First-principles data

Ni₄CoRuTa₂ (space group Cmmm) was studied in SevenNet-l3i5 (machine-learned potential), where its bulk modulus equals 222 GPa.